Relaxed structures from a DFT study of pyridine adsorbed on GaN(0001), with H on three in four of the top Ga atoms

They can include metastable forms and reference structures, such as a clean host or a free molecule. Learned potentials proposed many of the starting structures, and made any amorphous part.

A slab (C5Ga48H23N49), relaxed in r2SCAN+rVV10 with the first 57 atoms held:
125
Lattice="11.0056 0 0 -5.5028 9.5311 0 0 0 32" pbc="T T F"
H 1.828 0.011 5
H -0.904 1.589 5
H 1.828 3.166 5
H 7.331 3.188 5
H 4.598 4.766 5
H 7.331 6.343 5
H 1.828 6.365 5
H -0.904 7.943 5
H 1.828 9.52 5
N 7.339 0.003 6.02
N 4.586 1.589 5.953
N 10.085 1.589 6.02
N 1.836 3.18 6.02
N 7.339 3.174 6.02
N -0.917 4.766 5.953
N 4.582 4.766 6.02
N -3.667 6.357 6.02
N 1.836 6.351 6.02
N -0.921 7.943 6.02
N 4.586 7.943 5.953
N -3.667 9.528 6.02
Ga 3.708 0.068 6.603
Ga 0.917 1.589 6.64
Ga 6.341 1.589 6.603
Ga 3.708 3.109 6.603
Ga -1.795 3.245 6.603
Ga 0.839 4.766 6.603
Ga 6.42 4.766 6.64
Ga -1.795 6.286 6.603
Ga 3.708 6.422 6.603
Ga 0.917 7.943 6.64
Ga 6.341 7.943 6.603
Ga 3.708 9.463 6.603
N 3.668 0 8.559
N 9.171 0 8.559
N 0.917 1.589 8.559
N 6.42 1.589 8.559
N -1.834 3.177 8.559
N 3.668 3.177 8.559
N 0.917 4.766 8.559
N 6.42 4.766 8.559
N -1.834 6.354 8.559
N 3.668 6.354 8.559
N -4.586 7.943 8.559
N 0.917 7.943 8.559
Ga 1.834 0 9.197
Ga 7.337 0 9.197
Ga -0.917 1.589 9.197
Ga 4.586 1.589 9.197
Ga 1.834 3.177 9.197
Ga 7.337 3.177 9.197
Ga -0.917 4.766 9.197
Ga 4.586 4.766 9.197
Ga -3.668 6.354 9.197
Ga 1.834 6.354 9.197
Ga -0.917 7.943 9.197
Ga 4.586 7.943 9.197
N 1.844 0.011 11.14
N 7.328 0.001 11.138
N -0.905 1.586 11.131
N 4.585 1.589 11.143
N 1.838 3.168 11.131
N 7.325 3.177 11.13
N 4.59 4.759 11.13
N 7.329 6.348 11.133
N 1.833 6.365 11.133
N -0.912 7.953 11.147
N -0.916 4.764 11.169
N 4.588 7.945 11.163
Ga 3.672 0.018 11.819
Ga 9.153 0.028 11.768
Ga 0.924 1.591 11.825
Ga 6.41 1.592 11.816
Ga 9.146 3.142 11.76
Ga 3.671 3.174 11.81
Ga 0.96 4.761 11.762
Ga 6.413 4.757 11.817
Ga 3.662 6.324 11.767
Ga -1.854 6.38 11.75
Ga 0.924 7.949 11.814
Ga -4.553 7.952 11.768
N 9.164 0.025 13.73
N 0.925 1.588 13.741
N 6.428 1.595 13.736
N 9.162 3.146 13.718
N 3.658 3.192 13.724
N 0.95 4.775 13.722
N 6.414 4.76 13.728
N 3.656 6.34 13.725
N -1.859 6.356 13.733
N -4.562 7.945 13.729
N 3.673 -0.001 13.772
N 0.918 7.945 13.751
Ga -0.905 4.742 13.948
Ga 4.585 7.946 13.995
Ga -0.918 7.94 14.317
Ga 4.594 1.631 14.44
Ga 1.834 0.021 14.487
Ga 7.327 0.023 14.464
Ga -0.883 1.59 14.48
Ga 1.851 3.161 14.477
Ga 7.319 3.181 14.472
Ga 4.59 4.745 14.474
Ga 7.289 6.324 14.463
Ga 1.839 6.369 14.476
H 10.075 1.6 16.033
H 4.582 1.713 15.996
H 1.791 3.217 16.028
H 7.401 3.221 16.025
H 4.581 4.813 16.024
H 1.853 6.353 16.03
H 7.319 6.371 16.017
H -3.678 9.49 16.043
H 1.873 9.52 16.021
H -1.327 5.627 16.195
N -0.87 7.64 16.362
H 5.037 0.097 16.761
C -0.999 6.406 16.872
C -0.532 8.639 17.192
C -0.772 6.113 18.2
H -0.885 5.095 18.546
C -0.294 8.427 18.539
C -0.403 7.145 19.052
H -0.02 9.269 19.16
H -0.208 6.95 20.099

A slab (C5Ga48H23N49), relaxed in r2SCAN+rVV10 with the first 57 atoms held:
125
Lattice="11.0056 0 0 -5.5028 9.5311 0 0 0 32" pbc="T T F"
H 1.828 0.011 5
H -0.904 1.589 5
H 1.828 3.166 5
H 7.331 3.188 5
H 4.598 4.766 5
H 7.331 6.343 5
H 1.828 6.365 5
H -0.904 7.943 5
H 1.828 9.52 5
N 7.339 0.003 6.02
N 4.586 1.589 5.953
N 10.085 1.589 6.02
N 1.836 3.18 6.02
N 7.339 3.174 6.02
N -0.917 4.766 5.953
N 4.582 4.766 6.02
N -3.667 6.357 6.02
N 1.836 6.351 6.02
N -0.921 7.943 6.02
N 4.586 7.943 5.953
N -3.667 9.528 6.02
Ga 3.708 0.068 6.603
Ga 0.917 1.589 6.64
Ga 6.341 1.589 6.603
Ga 3.708 3.109 6.603
Ga -1.795 3.245 6.603
Ga 0.839 4.766 6.603
Ga 6.42 4.766 6.64
Ga -1.795 6.286 6.603
Ga 3.708 6.422 6.603
Ga 0.917 7.943 6.64
Ga 6.341 7.943 6.603
Ga 3.708 9.463 6.603
N 3.668 0 8.559
N 9.171 0 8.559
N 0.917 1.589 8.559
N 6.42 1.589 8.559
N -1.834 3.177 8.559
N 3.668 3.177 8.559
N 0.917 4.766 8.559
N 6.42 4.766 8.559
N -1.834 6.354 8.559
N 3.668 6.354 8.559
N -4.586 7.943 8.559
N 0.917 7.943 8.559
Ga 1.834 0 9.197
Ga 7.337 0 9.197
Ga -0.917 1.589 9.197
Ga 4.586 1.589 9.197
Ga 1.834 3.177 9.197
Ga 7.337 3.177 9.197
Ga -0.917 4.766 9.197
Ga 4.586 4.766 9.197
Ga -3.668 6.354 9.197
Ga 1.834 6.354 9.197
Ga -0.917 7.943 9.197
Ga 4.586 7.943 9.197
N 1.842 0.013 11.132
N -0.905 1.587 11.132
N 4.571 1.584 11.133
N 1.831 3.18 11.143
N -0.909 4.774 11.149
N 4.583 4.757 11.13
N -3.662 6.357 11.132
N 1.822 6.351 11.14
N -0.917 7.945 11.139
N 1.827 9.518 11.129
N 7.334 3.177 11.166
N 4.584 7.943 11.161
Ga -1.799 3.175 11.749
Ga 9.152 0.026 11.766
Ga 6.387 1.549 11.759
Ga 0.931 1.591 11.821
Ga 3.663 3.167 11.816
Ga 0.926 4.762 11.822
Ga 6.4 4.799 11.768
Ga 3.647 6.325 11.761
Ga -1.83 6.367 11.806
Ga 0.907 7.937 11.821
Ga -4.551 7.958 11.76
Ga -1.834 9.528 11.826
N 9.16 0.016 13.726
N 0.916 1.591 13.736
N 6.404 1.554 13.715
N -1.818 3.162 13.726
N 3.67 3.18 13.732
N 6.413 4.784 13.728
N 3.667 6.327 13.719
N -1.849 6.361 13.745
N 0.916 7.95 13.736
N -4.565 7.951 13.714
N -1.836 9.53 13.747
N 0.913 4.773 13.78
Ga 7.32 3.156 13.952
Ga 4.588 7.938 13.986
Ga -0.929 4.782 14.311
Ga 1.847 0.024 14.48
Ga -0.882 1.566 14.472
Ga 4.559 1.589 14.475
Ga 1.849 3.16 14.467
Ga 4.573 4.737 14.475
Ga -3.671 6.376 14.459
Ga 1.832 6.386 14.454
Ga -0.914 7.96 14.478
Ga 1.822 9.512 14.479
H 7.372 0.044 16.03
H 4.646 1.621 16.026
H 10.056 1.582 16.026
H 1.862 3.147 16.024
H 4.633 4.787 16.029
H 1.952 6.432 16.008
H 7.265 6.394 16.013
H -0.897 7.883 16.034
H -3.719 9.5 16.03
H 7.843 4.074 16.147
N -1.158 4.571 16.349
C -2.333 4.151 16.841
H 0.797 5.083 16.772
C -0.13 4.725 17.196
C 8.478 3.852 18.172
H 7.506 3.514 18.503
C -0.245 4.445 18.547
C -1.457 3.995 19.044
H 0.618 4.576 19.185
H -1.571 3.761 20.095

A slab (C5Ga48H23N49), relaxed in r2SCAN+rVV10 with the first 57 atoms held:
125
Lattice="11.0056 0 0 -5.5028 9.5311 0 0 0 32" pbc="T T F"
H 1.828 0.011 5
H -0.904 1.589 5
H 1.828 3.166 5
H 7.331 3.188 5
H 4.598 4.766 5
H 7.331 6.343 5
H 1.828 6.365 5
H -0.904 7.943 5
H 1.828 9.52 5
N 7.339 0.003 6.02
N 4.586 1.589 5.953
N 10.085 1.589 6.02
N 1.836 3.18 6.02
N 7.339 3.174 6.02
N -0.917 4.766 5.953
N 4.582 4.766 6.02
N -3.667 6.357 6.02
N 1.836 6.351 6.02
N -0.921 7.943 6.02
N 4.586 7.943 5.953
N -3.667 9.528 6.02
Ga 3.708 0.068 6.603
Ga 0.917 1.589 6.64
Ga 6.341 1.589 6.603
Ga 3.708 3.109 6.603
Ga -1.795 3.245 6.603
Ga 0.839 4.766 6.603
Ga 6.42 4.766 6.64
Ga -1.795 6.286 6.603
Ga 3.708 6.422 6.603
Ga 0.917 7.943 6.64
Ga 6.341 7.943 6.603
Ga 3.708 9.463 6.603
N 3.668 0 8.559
N 9.171 0 8.559
N 0.917 1.589 8.559
N 6.42 1.589 8.559
N -1.834 3.177 8.559
N 3.668 3.177 8.559
N 0.917 4.766 8.559
N 6.42 4.766 8.559
N -1.834 6.354 8.559
N 3.668 6.354 8.559
N -4.586 7.943 8.559
N 0.917 7.943 8.559
Ga 1.834 0 9.197
Ga 7.337 0 9.197
Ga -0.917 1.589 9.197
Ga 4.586 1.589 9.197
Ga 1.834 3.177 9.197
Ga 7.337 3.177 9.197
Ga -0.917 4.766 9.197
Ga 4.586 4.766 9.197
Ga -3.668 6.354 9.197
Ga 1.834 6.354 9.197
Ga -0.917 7.943 9.197
Ga 4.586 7.943 9.197
N 1.839 0.012 11.131
N -0.904 1.587 11.133
N 4.571 1.589 11.133
N 1.832 3.18 11.141
N -0.911 4.774 11.149
N 4.582 4.756 11.13
N -3.66 6.358 11.133
N 1.822 6.353 11.139
N -0.917 7.945 11.14
N 1.827 9.52 11.129
N 7.334 3.178 11.167
N 4.587 7.941 11.162
Ga 3.668 0.001 11.818
Ga 9.153 0.024 11.762
Ga 0.933 1.592 11.822
Ga 6.387 1.552 11.76
Ga -1.799 3.174 11.75
Ga 3.66 3.169 11.822
Ga 0.926 4.763 11.819
Ga 6.399 4.802 11.768
Ga 3.647 6.324 11.761
Ga -1.828 6.367 11.81
Ga 0.908 7.938 11.819
Ga -4.548 7.956 11.766
N 3.663 0.008 13.735
N 9.161 0.01 13.721
N 0.921 1.593 13.736
N 6.404 1.559 13.717
N -1.82 3.156 13.732
N 3.663 3.184 13.741
N 6.409 4.79 13.726
N 3.666 6.326 13.717
N -4.56 7.944 13.724
N 0.918 7.952 13.736
N 0.911 4.776 13.772
N -1.842 6.359 13.752
Ga 7.313 3.168 13.953
Ga 4.592 7.934 13.987
Ga -0.925 4.769 14.315
Ga 1.833 6.381 14.45
Ga 1.849 0.025 14.479
Ga -0.875 1.555 14.462
Ga 4.555 1.592 14.475
Ga 1.839 3.17 14.485
Ga 4.571 4.74 14.481
Ga -3.664 6.364 14.477
Ga -0.917 7.974 14.458
Ga 1.824 9.515 14.474
H 7.38 0.054 16.027
H 10.068 1.549 16.015
H 4.642 1.612 16.026
H 1.804 3.192 16.041
H 4.631 4.797 16.032
H 1.955 6.423 16.004
H 7.29 6.355 16.03
H -0.916 7.966 16.016
H -3.706 9.504 16.029
H 8.324 3.196 16.184
N -1.228 4.659 16.359
H 0.232 6.065 16.769
C -2.224 3.91 16.857
C -0.588 5.499 17.188
C 8.368 3.986 18.17
H 7.553 3.36 18.506
C -0.944 5.631 18.519
C -1.992 4.875 19.018
H -0.401 6.331 19.139
H -2.299 4.971 20.052

A slab (C5Ga48H23N49), relaxed in r2SCAN+rVV10 with the first 57 atoms held:
125
Lattice="11.0056 0 0 -5.5028 9.5311 0 0 0 32" pbc="T T F"
H 1.828 0.011 5
H -0.904 1.589 5
H 1.828 3.166 5
H 7.331 3.188 5
H 4.598 4.766 5
H 7.331 6.343 5
H 1.828 6.365 5
H -0.904 7.943 5
H 1.828 9.52 5
N 7.339 0.003 6.02
N 4.586 1.589 5.953
N 10.085 1.589 6.02
N 1.836 3.18 6.02
N 7.339 3.174 6.02
N -0.917 4.766 5.953
N 4.582 4.766 6.02
N -3.667 6.357 6.02
N 1.836 6.351 6.02
N -0.921 7.943 6.02
N 4.586 7.943 5.953
N -3.667 9.528 6.02
Ga 3.708 0.068 6.603
Ga 0.917 1.589 6.64
Ga 6.341 1.589 6.603
Ga 3.708 3.109 6.603
Ga -1.795 3.245 6.603
Ga 0.839 4.766 6.603
Ga 6.42 4.766 6.64
Ga -1.795 6.286 6.603
Ga 3.708 6.422 6.603
Ga 0.917 7.943 6.64
Ga 6.341 7.943 6.603
Ga 3.708 9.463 6.603
N 3.668 0 8.559
N 9.171 0 8.559
N 0.917 1.589 8.559
N 6.42 1.589 8.559
N -1.834 3.177 8.559
N 3.668 3.177 8.559
N 0.917 4.766 8.559
N 6.42 4.766 8.559
N -1.834 6.354 8.559
N 3.668 6.354 8.559
N -4.586 7.943 8.559
N 0.917 7.943 8.559
Ga 1.834 0 9.197
Ga 7.337 0 9.197
Ga -0.917 1.589 9.197
Ga 4.586 1.589 9.197
Ga 1.834 3.177 9.197
Ga 7.337 3.177 9.197
Ga -0.917 4.766 9.197
Ga 4.586 4.766 9.197
Ga -3.668 6.354 9.197
Ga 1.834 6.354 9.197
Ga -0.917 7.943 9.197
Ga 4.586 7.943 9.197
N 1.844 0.002 11.133
N 4.595 1.586 11.134
N 1.845 3.176 11.13
N 7.323 3.172 11.138
N -0.94 4.776 11.121
N 4.596 4.769 11.133
N -3.665 6.348 11.132
N 1.827 6.361 11.131
N -0.903 7.944 11.145
N -0.909 1.599 11.165
N 4.583 7.939 11.175
N 1.819 9.521 11.152
Ga 9.141 0.012 11.745
Ga 0.891 4.771 11.737
Ga 3.686 0.003 11.807
Ga 0.954 1.587 11.767
Ga 6.412 1.585 11.831
Ga 3.697 3.174 11.779
Ga 9.144 3.214 11.774
Ga 6.426 4.766 11.817
Ga 3.643 6.316 11.777
Ga -1.835 6.369 11.813
Ga -4.545 7.937 11.767
Ga 0.913 7.928 11.857
N 0.864 4.758 13.63
N 3.659 0.013 13.72
N 3.697 3.195 13.706
N 9.146 3.203 13.733
N 6.434 4.76 13.733
N -1.85 6.373 13.735
N -4.563 7.949 13.726
N 9.173 0.025 13.768
N 0.961 1.608 13.753
N 6.416 1.565 13.76
N 3.647 6.334 13.758
N 0.933 7.901 13.806
Ga 4.597 7.928 14.003
Ga -0.89 1.647 14.084
Ga 1.866 3.259 14.224
Ga -0.934 4.808 14.432
Ga 4.573 1.583 14.458
Ga 7.306 3.162 14.481
Ga 4.634 4.752 14.453
Ga 1.791 6.262 14.474
Ga 7.345 6.331 14.475
Ga -0.943 7.961 14.463
Ga -3.632 9.521 14.475
Ga 1.791 9.519 14.514
H 4.476 1.655 16.016
H 7.374 3.169 16.035
H 4.603 4.756 16.015
H 7.283 6.381 16.027
H -1.024 8.059 16.01
H -3.731 9.525 16.027
H 1.926 9.496 16.067
N 1.909 3.869 16.207
C 1.689 5.402 16.344
C -0.755 4.716 16.439
H 2.84 3.642 16.553
C 0.924 2.985 16.782
C -0.372 3.33 16.793
H -1.73 4.965 16.86
H 0.069 6.685 16.916
C 0.342 5.635 17.014
H 2.497 5.743 16.994
H 1.312 2.021 17.084
H -1.103 2.622 17.171
H 0.419 5.422 18.088

A slab (Ga48H18N48), relaxed in r2SCAN+rVV10 with the first 57 atoms held:
114
Lattice="11.0056 0 0 -5.5028 9.5311 0 0 0 28" pbc="T T F"
H 1.828 0.011 5
H -0.904 1.589 5
H 1.828 3.166 5
H 7.331 3.188 5
H 4.598 4.766 5
H 7.331 6.343 5
H 1.828 6.365 5
H -0.904 7.943 5
H 1.828 9.52 5
N 7.339 0.003 6.02
N 4.586 1.589 5.953
N 10.085 1.589 6.02
N 1.836 3.18 6.02
N 7.339 3.174 6.02
N -0.917 4.766 5.953
N 4.582 4.766 6.02
N -3.667 6.357 6.02
N 1.836 6.351 6.02
N -0.921 7.943 6.02
N 4.586 7.943 5.953
N -3.667 9.528 6.02
Ga 3.708 0.068 6.603
Ga 0.917 1.589 6.64
Ga 6.341 1.589 6.603
Ga 3.708 3.109 6.603
Ga -1.795 3.245 6.603
Ga 0.839 4.766 6.603
Ga 6.42 4.766 6.64
Ga -1.795 6.286 6.603
Ga 3.708 6.422 6.603
Ga 0.917 7.943 6.64
Ga 6.341 7.943 6.603
Ga 3.708 9.463 6.603
N 3.668 0 8.559
N 9.171 0 8.559
N 0.917 1.589 8.559
N 6.42 1.589 8.559
N -1.834 3.177 8.559
N 3.668 3.177 8.559
N 0.917 4.766 8.559
N 6.42 4.766 8.559
N -1.834 6.354 8.559
N 3.668 6.354 8.559
N -4.586 7.943 8.559
N 0.917 7.943 8.559
Ga 1.834 0 9.197
Ga 7.337 0 9.197
Ga -0.917 1.589 9.197
Ga 4.586 1.589 9.197
Ga 1.834 3.177 9.197
Ga 7.337 3.177 9.197
Ga -0.917 4.766 9.197
Ga 4.586 4.766 9.197
Ga -3.668 6.354 9.197
Ga 1.834 6.354 9.197
Ga -0.917 7.943 9.197
Ga 4.586 7.943 9.197
N 1.847 0 11.131
N 4.585 1.588 11.138
N 1.847 3.176 11.131
N 7.318 3.178 11.133
N 4.59 4.756 11.133
N 7.332 6.346 11.131
N 1.829 6.362 11.131
N -0.913 7.952 11.133
N 1.815 9.53 11.133
N -0.91 1.588 11.162
N -0.915 4.773 11.162
N 4.588 7.934 11.162
Ga 9.132 3.186 11.729
Ga 3.63 9.522 11.729
Ga 3.684 0.008 11.828
Ga 0.968 1.588 11.777
Ga 6.402 1.588 11.827
Ga 3.684 3.169 11.828
Ga 0.955 4.765 11.774
Ga 6.41 4.765 11.83
Ga 3.652 6.313 11.774
Ga -1.851 6.395 11.775
Ga -4.548 7.943 11.774
Ga 0.907 7.943 11.83
N 0.952 1.589 13.727
N 6.421 1.588 13.741
N 3.661 3.181 13.743
N 9.156 3.178 13.739
N 0.945 4.772 13.728
N 6.417 4.758 13.74
N 3.648 6.335 13.73
N -1.855 6.373 13.73
N -4.558 7.936 13.729
N 0.914 7.95 13.741
N -1.842 9.527 13.743
N 3.654 9.53 13.739
Ga -0.886 1.588 14.008
Ga -0.902 4.795 14.008
Ga 4.601 7.913 14.009
Ga 7.277 0.007 14.499
Ga 4.575 1.588 14.484
Ga 1.865 3.186 14.495
Ga 7.277 3.169 14.499
Ga 4.591 4.741 14.491
Ga 7.322 6.317 14.494
Ga 1.819 6.391 14.494
Ga -0.913 7.967 14.491
Ga -3.638 9.522 14.495
H 1.742 0 16.038
H 4.587 1.588 16.032
H 1.744 3.177 16.038
H 7.417 3.18 16.041
H 4.58 4.814 16.036
H 1.837 6.342 16.04
H -3.666 6.367 16.04
H -0.923 7.895 16.037
H 1.915 9.528 16.041
